First-principles data

## isolated Zr adatom at a close-packed step edge of Cu(100)
transition-state theory on RPBE with r2SCAN+rVV10's prefactor results
remark: the same calculation in r2SCAN+rVV10 missed its lab check on barriers; the adatom is metastable, as it's lower once it enters or rearranges the surface; the prefactor is assumed, and may be tenfold off
step-down rate per path via exchange with a step-edge atom at 25 °C: 1.8e+09 s⁻¹
step-down rate per path via exchange with a step-edge atom at 100 °C: 7.9e+09 s⁻¹
step-down rate per path via exchange with a step-edge atom at 250 °C: 4.3e+10 s⁻¹
step-down rate per path via exchange with a step-edge atom at 400 °C: 1.1e+11 s⁻¹

## isolated Mn adatom at a close-packed step edge of Pt(100)
transition-state theory on r2SCAN+rVV10 results
remark: this method missed its lab check on barriers; the prefactor is assumed, and may be tenfold off
step-down rate per path via exchange with a step-edge atom at 25 °C: 0.0033 s⁻¹
step-down rate per path via exchange with a step-edge atom at 100 °C: 3.5 s⁻¹
step-down rate per path via exchange with a step-edge atom at 250 °C: 10000 s⁻¹
step-down rate per path via exchange with a step-edge atom at 400 °C: 830000 s⁻¹

## single Mg adatom at a square-microfacet (A-type) step on the Rh(111) surface
transition-state theory on RPBE with PBEsol's prefactor results
remark: the same calculation in r2SCAN+rVV10 missed its lab check on barriers; the prefactor is assumed, and may be tenfold off
step-down rate per path via exchange with a step-edge atom at 25 °C: 0.090 s⁻¹
step-down rate per path via exchange with a step-edge atom at 100 °C: 46 s⁻¹
step-down rate per path via exchange with a step-edge atom at 250 °C: 55000 s⁻¹
step-down rate per path via exchange with a step-edge atom at 400 °C: 2.8e+06 s⁻¹